DFT results

monoclinic Fe1 Mn1 V4 [C2/m, No. 12] by DFT-r2SCAN => total magnetic moment per atom 0.00 μB/atom
trigonal O8 P2 Rb2 U1 [P-3, No. 147] by r²SCAN+U => electron DOS effective mass 10 m_0, CB effective density of states at 300 K 8.1e+20 per cm³, energy separation to the next conduction band of the same spin 0.04 eV, energy offset to the CBM of the other spin channel 0.77 eV, effective mass (holes) 29 m_0, m*_DOS,h 13 m_0
tetragonal Li4 S1 Se1 [P4/mmm, No. 123] by DFT-r2SCAN => shear modulus 31.6 GPa, modulus of elasticity 74.4 GPa, lateral contraction ratio ν 0.18, mass density 2.32 g/cc, bulk modulus B 38.6 GPa, elastic anisotropy index Aᵁ 0.00
rhombohedral As2 Bi1 Sn1 [R3m, No. 160] by r²SCAN+rVV10 => L* value 80, a* coordinate in CIELAB color space 0.00, CIELAB b* -4, chroma C* 4
triclinic Fe4 Mg3 Mo6 O24 [P-1, No. 2] by r²SCAN+U shifted to the HSE06 gap => long-wavelength refractive index 2.17, high-frequency dielectric constant ε∞ 4.70, refractive index at 589 nm 2.36, optical anisotropy Δn in the long-wavelength limit 0.092, double refraction for 589 nm light 0.160, direct-transition absorption onset at α = 1 × 10⁴ cm⁻¹ 1.99 eV
orthorhombic Al1 Zn2 Zr2 [Cmmm, No. 65] by DFT-r2SCAN => minimum Zn–Zn interatomic distance 2.51 Å, closest Zn–Al contact distance 2.64 Å, closest Zr–Zn contact distance 2.87 Å
orthorhombic Bi4 Eu1 Sr1 [Amm2, No. 38] by r²SCAN+rVV10 => total magnetic moment per atom 0.00 μB/atom
Y6Ru5Au [Immm] by DFT-r2SCAN => closest Y–Ru contact distance 2.90 Å, closest Y–Au contact distance 3.01 Å
tetragonal In1 La1 Y2 [P4/mmm, No. 123] by DFT-r2SCAN => absorption cross section per unit volume of a small sphere in water from 400 to 700 nm 16 μm²/μm³, absorption cross section per unit volume of a small sphere in water from 700 to 1350 nm 4.9 μm²/μm³
BaPt2Bi2 [P21/m] by r²SCAN+rVV10 => 450 nm reflectance 40 %, 550 nm reflectance 43 %, 633 nm reflectance 49 %, 650 nm reflectance 50 %
C10H9AgF3N3O3S [P-1] by r²SCAN+rVV10 => 4d-projected electron count per Ag site in the occupied bands 9.8, VBM-referenced center of mass of the occupied Ag 4d partial DOS -1.15 eV, 2p-projected electron count per C site in the occupied bands 2.6, VBM-referenced center of mass of the occupied C 2p partial DOS -5.13 eV, 2p-projected electron count per O site in the occupied bands 4.9, VBM-referenced center of mass of the occupied O 2p partial DOS -3.10 eV
monoclinic Ca2 Ir2 Si1 [C2/c, No. 15] by DFT-r2SCAN => real relative permittivity (n² − k²) at 633 nm 3.6, dielectric loss factor ε″ at 633 nm wavelength 13
Pa2NiC2 [I4/mmm] by DFT-r2SCAN => real relative permittivity (n² − k²) at 633 nm 16, dielectric loss factor ε″ at 633 nm wavelength 17
tetragonal Hg1 Mg1 S2 [P-4m2, No. 115] by DFT-r2SCAN => electron DOS effective mass 0.19 m_0, CB effective density of states at 300 K 2.1e+18 per cm³, energy offset of the second conduction band from the first 2.63 eV, effective mass (holes) 1.0 m_0, m*_DOS,h 1.8 m_0, VB effective density of states at 300 K 6.1e+19 per cm³
cubic Ga7 In1 Sb8 [F-43m, No. 216] by DFT-r2SCAN => Eg (r2SCAN, no SOC) 0.27 eV
Sr2Ni5Sn4 [C2/m] by DFT-r2SCAN => avg. Bader vol. (Sr) 20.3 Å3, avg. Bader vol. (Ni) 15.6 Å3, avg. Bader vol. (Sn) 27.3 Å3
tetragonal Ag1 Pd3 [I4/mmm, No. 139] by DFT-r2SCAN => unscreened plasma frequency 4.77 eV, rms Fermi velocity ⟨v_F²⟩^(1/2) 3.63 ×10⁵ m/s, ρ0 × λ 10.8 ×10⁻¹⁶ Ω m², min. plasma freq. 4.21 eV, ħω_p (max) 5.03 eV, best-axis ρλ 10.0 ×10⁻¹⁶ Ω m²
monoclinic H1 Pb1 Rb2 Sb1 [P2_1/m, No. 11] by r²SCAN+rVV10 => V/N 38.7 Å^3/atom
Cs3U2NpSe9 [P-3m1] by r²SCAN+rVV10 => product of resistivity and electron mean free path along the least favourable axis 117 ×10⁻¹⁶ Ω m², current spin polarization 56 %
triclinic Cu1 F6 Sn1 [P-1, No. 2] by r²SCAN shifted to the HSE06 gap => long-wavelength refractive index 1.47, high-frequency dielectric constant ε∞ 2.15, refractive index at 589 nm 1.48, optical anisotropy Δn in the long-wavelength limit 0.028, double refraction for 589 nm light 0.031, Abbe number 70
tetragonal Al4 Co1 Pt3 Y2 [P-4m2, No. 115] by DFT-r2SCAN => 3p-projected electron count per Al site in the occupied bands 2.3, occupied Al 3p band center relative to the Fermi level -3.34 eV
monoclinic O8 Sc1 Se2 V1 [P2_1/c, No. 14] by DFT-r2SCAN => shear modulus 29.7 GPa, modulus of elasticity 70.5 GPa, lateral contraction ratio ν 0.19, mass density 3.89 g/cc, bulk modulus B 37.3 GPa, elastic anisotropy index Aᵁ 0.28 [experimental value: density = 3.647 g/cm³ (β, calculated from X-ray cell)]
monoclinic Ca2 Na3 O6 Zr1 [C2/m, No. 12] by DFT-r2SCAN => avg. Bader vol. (Na) 8.4 Å3, avg. Bader vol. (Ca) 11.5 Å3, avg. Bader vol. (Zr) 10.2 Å3, avg. Bader vol. (O) 16.8 Å3
cubic Fe4 Ta1 Y1 [F-43m, No. 216] by DFT-HSE06 => calculated E_gap 0.00 eV
orthorhombic In1 Mn2 O5 [Pbam, No. 55] by r²SCAN+U => avg. Bader vol. (Mn) 7.5 Å3, avg. Bader vol. (In) 11.9 Å3, avg. Bader vol. (O) 11.8 Å3
Ti5Sn [Cmmm] by DFT-r2SCAN => average Bader charge of Ti 0.41 e, average Bader charge of Sn -1.74 e
6H-Ba3LuRu2O9 by DFT-r2SCAN => total magnetic moment per atom 0.00 μB/atom
orthorhombic As2 Ba1 Ni1 [Cmcm, No. 63] by DFT-r2SCAN => unscreened Drude plasma energy 3.18 eV, smallest principal Drude plasma energy ħω_p 1.99 eV, lowest plasmon energy ħω_pl 13.02 eV, plasmonic FOM (−Re ε/Im ε) at 633 nm 0.12, opaque-surface solar absorptance α_sol 48 %, visible light transmission (VLT) through a 10 nm film 39 %
monoclinic Ba2 Ca1 Sb2 [P2_1/c, No. 14] by r²SCAN+rVV10 => electron effective mass along an axis tilted 6 degrees from [10−1] 0.68 m_0, me* along b 1.0 m_0, electron effective mass along an axis tilted 6 degrees from [101] 2.0 m_0
orthorhombic Bi1 Ca2 Na3 Sb2 Yb1 [Amm2, No. 38] by r²SCAN+rVV10 => main component Vzz of the EFG tensor at Ca 1.87 ×10²¹ V/m², quadrupole asymmetry parameter for calcium 0.18, magnitude of CQ(Ca) 1.85 MHz, maximum calcium nuclear quadrupole resonance (NQR) frequency 0.394 MHz, main component Vzz of the EFG tensor at Bi -32.9 ×10²¹ V/m², quadrupole asymmetry parameter for bismuth 0.12
orthorhombic Cr3 Nb2 Si3 [Amm2, No. 38] by DFT-r2SCAN => avg. Bader vol. (Nb) 15.0 Å3, avg. Bader vol. (Cr) 11.1 Å3, avg. Bader vol. (Si) 16.0 Å3
cubic Cr1 F6 Na1 Tl2 [Fm-3m, No. 225] by r²SCAN+U => VB effective density of states at 300 K 4.2e+20 per cm³, splitting between the top valence band and the next same-spin band 0.00 eV, energy spacing ΔE between the α- and β-spin valence-band tops 0.84 eV